ordered InP0.5Sb0.5 [#2], neutral P antisite on the In site (next to 1 P and 4 Sb), supercell size: 36 atoms by GAM => near-Fermi-level density of states (DOS, window half-width ≈ 0.4 eV) 0.285 states/eV per atom